DFT results

When La4SbN2 (space group Cmcm) is calculated with r²SCAN, the density of states within about 0.4 eV of the Fermi level is 0.586 states/eV per atom, the shear modulus (Hill average) is 35.45 GPa, the Young's modulus (Hill average) is 91.92 GPa and the Poisson's ratio (Hill average) is 0.296.
We ran rSCAN on a Sb_Cr center (9-fold site) in Cr5B2P (space group Fmmm) (1 in every 20 substituted) (remark: doubtful: it includes the strain energy of another functional's geometry) and found that its substitution energy is 4.9 eV.